Simulation summary

| formula | case | theory | remark | log10 of the elementary-step rate per free surface site in s⁻¹ from the gas at p = 1 Torr and T = 25 °C | log10 of the elementary-step rate per free surface site in s⁻¹ from the gas at p = 1 Torr and T = 250 °C | log10 of the elementary-step rate per free surface site in s⁻¹ from the gas at p = 1 Torr and T = 600 °C | common logarithm of the rate coefficient in s⁻¹ for crossing the barrier from the adsorbed state at 25 °C | common logarithm of the rate coefficient in s⁻¹ for crossing the barrier from the adsorbed state at 250 °C | common logarithm of the rate coefficient in s⁻¹ for crossing the barrier from the adsorbed state at 600 °C |
|---|---|---|---|---|---|---|---|---|---|
| α-cristobalite SiO2(101) surface with 4.9 single silanols/nm² | etch step (*CH2)SiF3 + H2O(g) → *CH3 + SiF3(OH)(g) (H2O breaking the last Si-C back bond), cell area 1.63 nm² | transition-state theory on r2SCAN+rVV10 | this method missed its lab check on barriers | -20.6 | -11.2 | -6.1 | -19.8 | -6.6 | 0.4 |